Computed values

When GaSb (F-43m) with Ge on 6.25% of the Sb sites (1.1×10²¹ cm⁻³) (periodic array of neutral dopants, at the undoped r2SCAN+rVV10 lattice, no spin-orbit coupling) is calculated with HSE06 on r2SCAN geometries (remark: this method missed its lab check), the upward shift of the absorption onset energy is 0.599 eV, the optical m* for p-type carriers is 0.347 m₀ and the plasma energy E_p without background dielectric screening is 2.09 eV.
We ran TASK on r2SCAN geometries on Cu-doped CdTe (F-43m, 9.0×10²⁰ cm⁻³, 6.25% of Cd sites substituted) (ordered doping with neutral centers, lattice parameters constrained to undoped r2SCAN+rVV10 values, excluding spin-orbit coupling) (remark: the same calculation in HSE06 missed its lab check) and found that its optical bandgap increase with E_F lowered rigidly in the undoped host bands to give the same hole count is 0.362 eV, its rigid-band optical mass of the undoped host at the same hole density is 0.640 m₀ and its unscreened plasma frequency ħω_p (rigid-band model of the undoped host, same hole density) is 1.39 eV.
When I-substituted ZnTe (F-43m, Te-site dopant fraction 6.25%, dopant concentration 1.1×10²¹ cm⁻³) (ordered doping with neutral centers, lattice parameters constrained to undoped r2SCAN+rVV10 values, excluding spin-orbit coupling) is calculated with LAK on r2SCAN geometries (remark: the same calculation in HSE06 missed its lab check), the ΔE_BM (pristine host, rigid-band model, equal electron density) is 0.635 eV, the optical effective mass for the same electron doping modeled by a rigid Fermi-level shift in the undoped host is 0.290 m₀ and the bare plasma frequency ω_p of the pristine host under rigid-band n-type doping to the same carrier density is 2.30 eV.
When GaSb (F-43m) with Be on 6.25% of the Ga sites (1.1×10²¹ cm⁻³) (periodic array of neutral dopants, at the undoped r2SCAN+rVV10 lattice, no spin-orbit coupling) is calculated with HSE06 on r2SCAN geometries (remark: this method missed its lab check), the upward shift of the absorption onset energy is 0.740 eV, the optical m* for p-type carriers is 0.352 m₀ and the plasma energy E_p without background dielectric screening is 2.08 eV.
When Li-doped ZnSe (F-43m, 6.9×10²⁰ cm⁻³, 3.12% of Zn sites substituted) (periodically doped with neutral impurities, r2SCAN cell parameters from before doping, excluding SOC) is calculated with LAK on r2SCAN geometries (remark: the same calculation in HSE06 missed its lab check), the upward shift of the absorption onset energy is 0.315 eV, the optical m* for p-type carriers is 0.742 m₀ and the plasma energy E_p without background dielectric screening is 1.13 eV.
When InAs (F-43m) with Sn on 3.12% of the As sites (5.6×10²⁰ cm⁻³) (periodic array of neutral dopants, at the undoped r2SCAN+rVV10 lattice, no spin-orbit coupling) is calculated with LAK on r2SCAN geometries (remark: the same calculation in HSE06 missed its lab check), the upward shift of the absorption onset energy is 0.181 eV.
When GaSb (F-43m) with Cd on 1.56% of the Ga sites (2.7×10²⁰ cm⁻³) (periodic array of neutral dopants, at the undoped r2SCAN+rVV10 lattice, no spin-orbit coupling) is calculated with r2SCAN (remark: the same calculation in HSE06 missed its lab check), the optical bandgap increase with E_F lowered rigidly in the undoped host bands to give the same hole count is 0.307 eV, the rigid-band optical mass of the undoped host at the same hole density is 0.304 m₀ and the unscreened plasma frequency ħω_p (rigid-band model of the undoped host, same hole density) is 1.12 eV.
When InSb (F-43m) with C on 1.56% of the Sb sites (2.3×10²⁰ cm⁻³) (periodic array of neutral dopants, at the undoped r2SCAN+rVV10 lattice, no spin-orbit coupling) is calculated with LAK on r2SCAN geometries (remark: the same calculation in HSE06 missed its lab check), the upward shift of the absorption onset energy is 0.123 eV, the optical m* for p-type carriers is 0.380 m₀ and the plasma energy E_p without background dielectric screening is 0.905 eV.
We ran TASK on r2SCAN geometries on Zn2SnO4 (P4122) with 6.25% of the Zn sites occupied by In (1.5×10²¹ cm⁻³) (neutral dopants periodically arranged on sites of symmetry 2 with 6-fold oxygen coordination, undoped lattice constants from r2SCAN, SOC omitted) (remark: the same calculation in HSE06 missed its lab check; another form is close in energy, and other methods may prefer it) and found that its ΔE_BM (pristine host, rigid-band model, equal electron density) is 1.284 eV, its optical effective mass for the same electron doping modeled by a rigid Fermi-level shift in the undoped host is 0.487 m₀ and its bare plasma frequency ω_p of the pristine host under rigid-band n-type doping to the same carrier density is 2.09 eV.
We ran TASK on r2SCAN geometries on Sb-doped CdTe (F-43m, 9.0×10²⁰ cm⁻³, 6.25% of Te sites substituted) (ordered doping with neutral centers, lattice parameters constrained to undoped r2SCAN+rVV10 values, excluding spin-orbit coupling) (remark: the same calculation in HSE06 missed its lab check) and found that its upward shift of the absorption onset energy is 0.166 eV.
We ran LAK on r2SCAN geometries on Mg-doped InSb (F-43m, 2.3×10²⁰ cm⁻³, 1.56% of In sites substituted) (ordered doping with neutral centers, lattice parameters constrained to undoped r2SCAN+rVV10 values, excluding spin-orbit coupling) (remark: the same calculation in HSE06 missed its lab check) and found that its upward shift of the absorption onset energy is 0.290 eV, its optical m* for p-type carriers is 0.378 m₀ and its plasma energy E_p without background dielectric screening is 0.907 eV.
When crystalline InGaZnO4 (R3m) containing 4.9×10²⁰ cm⁻³ of substitutional Ti on 4% of the In positions (host crystal with unmixed Ga and Zn layers at its undoped r2SCAN lattice constants, regularly spaced neutral dopants, without spin-orbit effects) is calculated with LAK on r2SCAN geometries (remark: the same calculation in HSE06 missed its lab check), the ΔE_BM (pristine host, rigid-band model, equal electron density) is 0.766 eV, the optical effective mass for the same electron doping modeled by a rigid Fermi-level shift in the undoped host is 0.359 m₀ and the bare plasma frequency ω_p of the pristine host under rigid-band n-type doping to the same carrier density is 1.37 eV.
When C-substituted GaSb (F-43m, Sb-site dopant fraction 6.25%, dopant concentration 1.1×10²¹ cm⁻³) (ordered doping with neutral centers, lattice parameters constrained to undoped r2SCAN+rVV10 values, excluding spin-orbit coupling) is calculated with TASK on r2SCAN geometries (remark: the same calculation in HSE06 missed its lab check), the optical bandgap increase with E_F lowered rigidly in the undoped host bands to give the same hole count is 0.732 eV, the rigid-band optical mass of the undoped host at the same hole density is 0.334 m₀ and the unscreened plasma frequency ħω_p (rigid-band model of the undoped host, same hole density) is 2.13 eV.
We ran TASK on r2SCAN geometries on SnO2 (P42/mnm) with I on 2.08% of the O sites (1.1×10²¹ cm⁻³) (periodic array of neutral dopants, at the undoped r2SCAN lattice, site symmetry m, no spin-orbit coupling) (remark: the same calculation in HSE06 missed its lab check; another form is close in energy, and other methods may prefer it) and found that its ΔE_BM (pristine host, rigid-band model, equal electron density) is 1.405 eV, its optical effective mass for the same electron doping modeled by a rigid Fermi-level shift in the undoped host is 0.414 m₀ and its bare plasma frequency ω_p of the pristine host under rigid-band n-type doping to the same carrier density is 1.96 eV.
We ran r2SCAN on MgZnO2(Pmc21):Ga_Mg 12.5%, 2.6×10²¹ cm⁻³ (ordered-alloy model without spin-orbit coupling, periodic arrangement of neutral dopant atoms, undoped bulk r2SCAN cell dimensions) (remark: the same calculation in HSE06 missed its lab check) and found that its ΔE_BM (pristine host, rigid-band model, equal electron density) is 1.588 eV, its optical effective mass for the same electron doping modeled by a rigid Fermi-level shift in the undoped host is 0.601 m₀ and its bare plasma frequency ω_p of the pristine host under rigid-band n-type doping to the same carrier density is 2.46 eV.
We ran TASK on r2SCAN geometries on InSb (F-43m) with Ge on 1.56% of the Sb sites (2.3×10²⁰ cm⁻³) (periodic array of neutral dopants, at the undoped r2SCAN+rVV10 lattice, no spin-orbit coupling) (remark: the same calculation in HSE06 missed its lab check) and found that its optical bandgap increase with E_F lowered rigidly in the undoped host bands to give the same hole count is 0.271 eV, its rigid-band optical mass of the undoped host at the same hole density is 0.352 m₀ and its unscreened plasma frequency ħω_p (rigid-band model of the undoped host, same hole density) is 0.939 eV.